Calculated properties

NaLiPtO3 in P21/m was studied in r2SCAN meta-GGA, where its calculated bandgap equals 1.94 eV. Within HSE06 hybrid DFT, C12H6O2S2 in P2_1/c, monoclinic is found to have a calculated bandgap of 2.51 eV. CuSe6Br2 in P-1, triclinic was studied in HSE06 hybrid DFT, where its calculated bandgap equals 1.22 eV. OsBr6Cl2 in P2_1/c, monoclinic was studied in HSE06 hybrid DFT, where its calculated bandgap equals 1.28 eV. Within HSE06 hybrid DFT, Er2(C2O4)(HPO3)2·4H2O in P-1 (remark: 4f levels left out) is found to have a calculated bandgap of 5.62 eV. SnBi2BaS6 in R3, rhombohedral was studied in r2SCAN+rVV10, where its calculated bandgap equals 1.08 eV. Within r2SCAN meta-GGA, CuCaF6 in R-3m, rhombohedral is found to have a calculated bandgap of 0.00 eV. Within HSE06 hybrid DFT, Rb3Ca2H7 in I4/mmm is found to have a calculated bandgap of 4.36 eV. Within HSE06 hybrid DFT, C8H12BiCu2I5N4 in P-1 is found to have a calculated bandgap of 3.16 eV. Te3SeO8 in P-1, triclinic was studied in HSE06 hybrid DFT, where its calculated bandgap equals 3.96 eV. Yb2P2O7 in C2/m was studied in HSE06 hybrid DFT, where its calculated bandgap equals 2.37 eV. Zr2Sc4S9 in P-3c1, trigonal was studied in HSE06 hybrid DFT, where its calculated bandgap equals 0.21 eV. Within HSE06 hybrid DFT, VEuO3Cl in P2_1/c, monoclinic is found to have a calculated bandgap of 0.00 eV. YCoSb2 in P4/nmm was studied in HSE06 hybrid DFT, where its calculated bandgap equals 0.00 eV. Bi4GdO8 in Cm, monoclinic was studied in HSE06 hybrid DFT, where its calculated bandgap equals 0.59 eV. NbTl2Br4Cl2 in C2/m, monoclinic was studied in HSE06 hybrid DFT, where its calculated bandgap equals 1.58 eV.